When Cl on C's site next to Ga on Si's site in 4H-SiC (P63mc) (4H polytype, charge -1, spin 1/2, on the hexagonal site of C and the hexagonal site of Si, about C1 symmetry, nucleus: C with 4 Si at 1.84 to 1.89 Å, 1.84 Å from the atom with the most spin) is calculated with PBEsol on HSE06 geometries, the isotropic ¹³C hyperfine coupling a is 15.4 MHz, the axial ¹³C hyperfine coupling b (A∥ = a + 2b) is 2.56 MHz and the net spin on the atom (in its Voronoi cell) is 0.031 electrons. When the point defect Hf_{C} in diamond (C) (charge +1, spin 1/2, about Cs symmetry, nucleus: C with 3 C at 1.46 to 1.53 Å and 1 Hf at 1.89 Å, with the most spin, mean of 2 alike) is calculated with DD-PBE0 on HSE06 geometries, the isotropic ¹³C hyperfine coupling a is 31.7 MHz, the axial ¹³C hyperfine coupling b (A∥ = a + 2b) is 31.9 MHz and the net spin on the atom (in its Voronoi cell) is 0.249 electrons.